Computed values

## bare Mo(110), O atom (bonded to C, and to Mo of the surface) of intact adsorbed W(CO)6, coverage 0.89 per nm²
r2SCAN+rVV10 results
remark: partly dissociated, with a bond stretched by over 18%
length of the O–C bond: 1.26 Å
O–Mo bond length to the surface: 2.15 Å
vertical offset Δz from the highest non-H atom of the pre-adsorption surface: 2.2 Å

## amorphous SiO2 with 4.1 OH per nm², C atom (in a molecule with no bond to the surface; bonded to H, 2 C and Ru; one of 10 alike) of intact adsorbed RuCp2, coverage 0.69 per nm²
HSE06 ΔSCF on r2SCAN+rVV10 geometries results
remark: its lab check passed, but had no case like this; one small patch, and a learned potential made the glass; the surface is metastable, as it has a lower form
C 1s core-electron binding energy (CEBE) from the adsorbate-free substrate's vacuum level on a scale anchored to one measured line: 290.36 eV

## amorphous In-Ga-Zn oxide (In:Ga:Zn = 2:1:1), In atom (bonded to 5 O; to 6 O without the defect; 2.64 Å from the defect) at an O vacancy holding two H (charge +2; as one H on metal and a hydroxyl; the missing O was bonded to 2 In and 2 Zn; nearest metals Zn at 1.9 Å, In at 2.2 Å, In at 2.2 Å, Zn at 2.6 Å and Zn at 3.5 Å)
HSE06 on r2SCAN geometries results
remark: such values missed their lab check, which had only other elements; a learned potential made the glass
C_Q (e²qQ/h) of ¹¹⁵In: 300 MHz

## monoclinic HfO2(-111) hydroxylated to 2.3 bridged and 2.3 terminal OH groups/nm², surface O atom (bonded to 2 H and Hf; donating an H bond to O; 0.1 Å above the adsorbate-free surface's top heavy atom) beside reacted HCl (split into Cl (on Hf) and H (on O)), surface coverage 0.76 nm⁻²
r2SCAN+rVV10 results
remark: other products may be lower
shortest O–H bond length: 0.96 Å
maximum O–H bond length: 1.00 Å
length of the O–Hf bond: 2.25 Å
d(H···O) of the donated H-bond: 1.68 Å